Simulation summary

| crystal | space group | theory | G0W0 ionization potential [eV] | E_vac − E_CBM (G0W0, most stable face) [eV] |
|---|---|---|---|---|
| (001) niobium dioxychloride surface | P21/m, #11 | band alignment in G0W0 (on r2SCAN's bands) | 9.32 | 4.92 |
| (110) Ba2ZnTeO6 surface | Fm-3m, #225 | band alignment in G0W0 (on r2SCAN's bands) | 7.87 | 4.67 |